First-principles data

Pd$_2$AuGa$_2$ [P4/mbm, no. 127], (100)-oriented surface, film 10.7 angstroms in thickness by PET-OMat-S (machine-learned potential) → surface energy σ 1.0 J/m^2
EuCdSn [P63mc], (10-10) surface, 8.5 Å film by DFT-r2SCAN (remark: doubtful: it includes the strain energy of another functional's geometry) → surface energy σ 1.1 J/m^2
CaH2F4 [Fddd], (010) surface, 7.5 Å film by PET-MAD-S 1.6 (machine-learned potential) → surface energy σ 0.5 J/m^2
MoIr4Cu3Al4 [C2], (100) surface, 4.1 Å film by DFT-PBEsol → surface energy σ 2.5 J/m^2